Computed values

| Formula | Space group | System | Method | Result |
|---|---|---|---|---|
| TaNb2P3 | #71 | at 3 GPa | r2SCAN | atomic volume 16.0 A^3/atom |
| Co4Pt5Cd | #123 | - | LDA | N(E) within ~0.2 eV of EF 1.047 states/eV per atom; spin polarization around the Fermi energy -53.82 %; Hill-averaged shear modulus GH 106.0 GPa; isotropic Young's modulus in the Voigt–Reuss–Hill (VRH) scheme 278.8 GPa; elastic stiffness c11 456.4 GPa; elastic stiffness c12 121.8 GPa |
| BaZn2As2 | #164 | - | PET-OMAD-S (machine-learned potential) | Hill-averaged shear modulus GH 29.97 GPa; isotropic Young's modulus in the Voigt–Reuss–Hill (VRH) scheme 75.40 GPa; elastic stiffness c11 99.11 GPa; elastic stiffness c12 22.37 GPa; elastic stiffness c13 30.52 GPa; elastic stiffness c33 102.8 GPa |
| FeCo3Au3 | #8 | +1.5% uniaxial strain along [100] | PBEsol | calculated band gap Eg 0.00 eV |
| LaNd2SnO | #123 | +2% biaxial strain in the (001) plane, other dimensions held | PBEsol | calculated band gap Eg 0.00 eV |
| FeRh3Ni3 | #107 | - | PBEsol | ΔEf 0.04 eV/atom |
| Sc2TaNbN4O2 | #6 | - | MACE-MPA-0 (machine-learned potential) | atomic volume 12.3 A^3/atom |
| Ge3Sc2Se2Te4 | #160 | - | LDA | calculated band gap Eg 0.00 eV |